Simulation summary

SCAN gives neutral Vac(In) (site 2 of 4) in monoclinic In4AlAs5 (indium aluminum arsenide) [Cm, monoclinic] (30-atom cell, from the pure elements) (remark: doubtful: it includes the strain energy of another functional's geometry) a defect formation energy of 3.54 eV.